First-principles data

crystal & space group & system & method & remark & result \\
\hline
B2 RuGa & Pm-3m & - & DFT-PBE & - & magnetic moment 0.0 μ_B/atom \\
ThSbTe & P4/nmm & - & r2SCAN+rVV10 & - & density 8.94 g/cc; ΔE vs. competing phases -50 meV/atom; cohesive energy E$_{c}$ 5.11 eV atom⁻¹; DOS at E$_{F}$ 0.41 per eV per atom \\
ordered GeSe$_{0.5}$S$_{0.5}$ & P2$_{1}$/m & - & r2SCAN+D4 & - & magnetic moment 0.0 μ_B/atom \\
tetragonal DyCoGa$_{5}$ & P4/mmm & - & DFT-r2SCAN & - & atomic volume 17 Å³/atom \\
ZnPtBa & Pnma & - & r2SCAN+rVV10 & - & ΔH$_{f}$ -0.7 eV atom⁻¹ \\
GaAs grown in a hydrogen ambient (10^−1 bar, 600 °C, anion share 0.5) with Zn at a doping level of 10^19 cm⁻³ and given a post-growth anneal at 450 °C & - & - & VASP (PBEsol with hybrid band edges) & - & log10 of the hole concentration in cm⁻³ 19.00; compensating charge density (log10 of the value in cm⁻³) 15.25; thermodynamic supersaturation -0.159 eV \\
VSrLiS$_{4}$ & I-4 & - & r2SCAN+rVV10 & - & magnetic moment 0.0 μ_B/atom \\
BiSCl & P-3m1 & - & r2SCAN+rVV10 & - & calculated monolayer E$_{g}$,dir − E$_{g}$ 0.33 eV; IP of the freestanding monolayer 7.08 eV; work function difference ΔΦ between the two faces of a free-standing layer 0.28 eV; calculated bulk-to-monolayer band-gap widening 0.64 eV; 2D magnetization M$_{2D}$ of a freestanding layer 0 μB per nm² \\
BeRb$_{2}$S$_{2}$ & Ibam & phosphorus-for-sulfur substitution ($\mathrm{P_{S}}$) & r2SCAN+rVV10, against HSE06's band edges & - & position of the defect's donor level below E$_{CBM}$ 2.94 eV; height of the impurity acceptor level above the valence-band edge 1.93 eV; deepest defect level measured from the nearest band edge 1.93 eV \\
ordered K$_{0.5}$Na$_{1.5}$ThP$_{2}$ & P-3m1 & - & r2SCAN+rVV10 & - & atomic volume 26 Å³/atom \\
GdOF & R-3m & - & DFT-r2SCAN & - & maximum magnetic moment on an individual atom 6.87 Bohr magnetons; saturation magnetisation μ_0M_s 0.00 T; energy advantage of parallel spin alignment over the best alternative arrangement -3 meV per magnetic atom \\
GaN: GaN with 2 C and 1 Si added, and 1 Ga and 1 N removed, in charge state +2, structure dee611 & - & - & our DFT code (PBEsol) & - & ΔE vs. initial structure -1.40 eV \\
GaP incorporating 45% InP and 10^17 magnesium atoms per cm³, grown at 1000 °C with anion share 0.5 under a hydrogen pressure of 10^−1 bar and subsequently heat-treated at 475 °C & - & - & VASP (PBEsol) & - & log10 of the hole concentration in cm⁻³ 16.98; common logarithm of the solubility per cubic centimeter 19.46; thermodynamic supersaturation -0.732 eV \\
GaP incorporating 40% GaAs and 10^19.24 beryllium atoms per cm³, grown at 1000 °C with anion share 0.8 under a hydrogen pressure of 10^−2 bar and subsequently heat-treated at 500 °C & - & - & our DFT code (r2SCAN) & - & log10 of the hole concentration in cm⁻³ 19.24; thermal ionisation energy of the acceptor 0.0316 eV; thermodynamic supersaturation -0.445 eV \\
NbOCl$_{2}$ & C2/m & (100) face & r2SCAN+rVV10 & - & surface energy σ 0.1 J/m2 \\
Ir$_{2}$AcP & P6$_{2}$22 & - & DFT-r2SCAN & - & atomic volume 20 Å³/atom \\
AlNdTeO$_{6}$ & P312 & - & DFT-PBEsol & 4f moments left out & magnetic moment 0.0 μ_B/atom \\
CdPbF$_{4}$ & P2/c & - & DFT-r2SCAN & - & magnetic moment 0.0 μ_B/atom \\
PbSiO$_{4}$ & I4$_{1}$/amd & - & r2SCAN+rVV10 & - & atomic volume 12 Å³/atom \\
+1%-strained Pt/Rh(111) surface at 100 Pa and 150 °C & - & - & our DFT code (PBE) & counted from water less hydrogen & energy of adsorbed oxygen 1.85 eV \\
ZnPtHo$_{2}$ & Fm-3m & (110) face & RPBE & - & energy of nitrogen adsorption with the revised Perdew–Burke–Ernzerhof (RPBE) functional -0.92 eV \\
SrBa$_{2}$TeO$_{6}$ & C2/m & - & DFT-r2SCAN & - & magnetic moment 0.0 μ_B/atom \\
Sc$_{2}$TeO$_{6}$ & P321 & - & DFT-r2SCAN & - & density 4.88 g/cc; ΔE vs. competing phases -77 meV/atom; cohesive energy E$_{c}$ 5.74 eV atom⁻¹ \\
SiO$_{2}$ in the laumontite (LAU) framework at 4 bar and 393 K & - & Xe alone & VASP (rev-vdW-DF2) & - & barrier to diffusion through the crystal 9.04 RT; log₁₀ of Henry's constant K$_{H}$ in mmol/(g·bar) 0.744 \\